CoGe₂Hf (P4/nmm) by r²SCAN => ρ_calc 10.07 g/cc, formation energy ΔE_cp relative to the most competing phases 38 meV/atom, cohesive energy of the solid 5.15 eV atom⁻¹, D(E_F) 0.40 per eV per atom
MoO₆TeZn (P2₁2₁2) by r2SCAN+D4 => ρ_calc 5.38 g/cc, formation energy ΔE_cp relative to the most competing phases 7 meV/atom; vs observed: density = 5.412 g/cm³ (orthorhombic, from X-ray cell)
BO₂SeY (Cmc2₁) by r2SCAN+rVV10 => ρ_calc 3.65 g/cc, formation energy ΔE_cp relative to the most competing phases 23 meV/atom, cohesive energy of the solid 6.53 eV atom⁻¹
Zr3AlN (Cmcm) by r²SCAN => ρ_calc 5.97 g/cc, formation energy ΔE_cp relative to the most competing phases -44 meV/atom, cohesive energy of the solid 6.18 eV atom⁻¹, D(E_F) 0.51 per eV per atom
AsHf₂Te₂ (R3̄m) by PBEsol => ρ_calc 9.19 g/cc, formation energy ΔE_cp relative to the most competing phases -18 meV/atom, D(E_F) 0.33 per eV per atom
CdCN2 (R-3m) by r2SCAN+rVV10 => ρ_calc 4.86 g/cc, formation energy ΔE_cp relative to the most competing phases -27 meV/atom, cohesive energy of the solid 4.71 eV atom⁻¹
SrB2O4 (Pbcn) by r²SCAN => ρ_calc 3.35 g/cc, formation energy ΔE_cp relative to the most competing phases 7 meV/atom, cohesive energy of the solid 6.56 eV atom⁻¹
CdO₆Sb₂ (P3̄1m) by r2SCAN+rVV10 => ρ_calc 6.57 g/cc, formation energy ΔE_cp relative to the most competing phases 5 meV/atom, cohesive energy of the solid 4.27 eV atom⁻¹
MoSc (P4/nmm) by r²SCAN => ρ_calc 5.99 g/cc, formation energy ΔE_cp relative to the most competing phases 19 meV/atom, cohesive energy of the solid 4.81 eV atom⁻¹, D(E_F) 0.68 per eV per atom
In₂K₂Te₃ (C2/m) by r2SCAN+rVV10 => ρ_calc 4.40 g/cc, formation energy ΔE_cp relative to the most competing phases -21 meV/atom, cohesive energy of the solid 2.97 eV atom⁻¹
Ta₆TiW₅ (Immm) by r²SCAN => ρ_calc 16.84 g/cc, formation energy ΔE_cp relative to the most competing phases 13 meV/atom, cohesive energy of the solid 7.74 eV atom⁻¹, D(E_F) 0.80 per eV per atom
TlY5Te5 (C2/m) by r²SCAN => ρ_calc 6.02 g/cc, formation energy ΔE_cp relative to the most competing phases -3 meV/atom, cohesive energy of the solid 4.56 eV atom⁻¹, D(E_F) 0.10 per eV per atom
C₆Cs₂IrLiN₆ (Fm3̄m) by r²SCAN => ρ_calc 3.35 g/cc, formation energy ΔE_cp relative to the most competing phases 14 meV/atom, cohesive energy of the solid 5.60 eV atom⁻¹
CuMg₃O₄ (Pm3̄m) by r2SCANh => ρ_calc 4.52 g/cc, formation energy ΔE_cp relative to the most competing phases 53 meV/atom
La₃RhSe₂ (Immm) by r²SCAN => ρ_calc 6.62 g/cc, formation energy ΔE_cp relative to the most competing phases 39 meV/atom, cohesive energy of the solid 5.45 eV atom⁻¹, D(E_F) 0.83 per eV per atom
olivine-type Ca₂GeS₄ by r2SCAN+rVV10 => ρ_calc 2.66 g/cc, formation energy ΔE_cp relative to the most competing phases -21 meV/atom, cohesive energy of the solid 4.58 eV atom⁻¹; vs observed: density = 2.66 g/cm³ (orthorhombic, calculated from X-ray cell)
O₄Zn₂Zr (C2/m) by r²SCAN => ρ_calc 5.27 g/cc, formation energy ΔE_cp relative to the most competing phases 76 meV/atom, cohesive energy of the solid 5.32 eV atom⁻¹
Br₆Cs₂MgTl (Fm3̄m) by r2SCAN+rVV10 => ρ_calc 4.72 g/cc, cohesive energy of the solid 3.00 eV atom⁻¹, D(E_F) 0.27 per eV per atom
CoRu₈ (I4/mmm) by r²SCAN => ρ_calc 12.00 g/cc, formation energy ΔE_cp relative to the most competing phases 156 meV/atom, cohesive energy of the solid 5.97 eV atom⁻¹, D(E_F) 0.98 per eV per atom
BiMg₂N (Pnma) by HSE06 => ρ_calc 5.58 g/cc, formation energy ΔE_cp relative to the most competing phases 260 meV/atom
Ag₂Ga₂S₃Se (C2) by r²SCAN => ρ_calc 4.94 g/cc, formation energy ΔE_cp relative to the most competing phases 3 meV/atom, cohesive energy of the solid 3.45 eV atom⁻¹
GaSnSr (P6₃/mmc) by rev-vdW-DF2 => ρ_calc 5.41 g/cc, formation energy ΔE_cp relative to the most competing phases -21 meV/atom, D(E_F) 0.15 per eV per atom
AsBiOSr₄ (I4mm) by r2SCAN+rVV10 => ρ_calc 5.23 g/cc, formation energy ΔE_cp relative to the most competing phases -1 meV/atom, cohesive energy of the solid 4.12 eV atom⁻¹
CoLa₄Sn (C2/m) by r²SCAN => ρ_calc 6.76 g/cc, formation energy ΔE_cp relative to the most competing phases 42 meV/atom, cohesive energy of the solid 4.32 eV atom⁻¹, D(E_F) 0.71 per eV per atom